r2SCAN meta-GGA gives Y3Ni25 in P-3m1 (remark: the magnetic order is undecided) a magnetization M of 0.5 μB/atom.

r2SCAN+rVV10 predicts that HfHg₂Br₆ in P-1, no. 2 has a magnetization M of 0.0 μB/atom.

DFT (PBEsol) gives BeNi₂Ta in P6₃/mmc, no. 194 a magnetization M of 0.0 μB/atom.

r2SCAN+rVV10 predicts that BeTl₃Cl₅ in I4/mcm, no. 140 has a magnetization M of 0.0 μB/atom.

r2SCAN+rVV10 predicts that vanadium antimonate in C2/c, no. 15 has a magnetization M of 0.0 μB/atom.

r2SCANh predicts that Al₁₅Cu₈Ag₈SbS₃₂ in P-4, no. 81 has a magnetization M of 0.0 μB/atom.

r2SCAN meta-GGA gives Ir₅Sr₃Te₁₃ in C2/m, no. 12 a magnetization M of 0.0 μB/atom.

r2SCAN meta-GGA predicts that ZrHf₂N in Cmmm, no. 65 has a magnetization M of 0.0 μB/atom.

optB86b-vdW predicts that HfMgLi₂Cs₄As₄ in I-42m, no. 121 has a magnetization M of 0.0 μB/atom.

r2SCAN meta-GGA predicts that Ga₂Zn₂S₅ in P2₁, no. 4 has a magnetization M of 0.0 μB/atom.

r2SCAN meta-GGA predicts that TaNbW2 in Fm-3m has a magnetization M of 0.0 μB/atom.

r2SCAN meta-GGA gives Cu₂Fe₁₃Si₄ in R-3m, no. 166 a magnetization M of 1.6 μB/atom.

optB86b-vdW predicts that AlGa₃O₄F₄ in C2, no. 5 has a magnetization M of 0.0 μB/atom.

r2SCAN meta-GGA gives AlGaHf₂ in I4₁md, no. 109 a magnetization M of 0.0 μB/atom.

r2SCANh predicts that Sn₅InHg₅Cu₁₂BSe₁₈S₆ in P1, no. 1 has a magnetization M of 0.0 μB/atom.

r2SCAN meta-GGA predicts that CuMgAs in F-43m, no. 216 has a magnetization M of 0.0 μB/atom.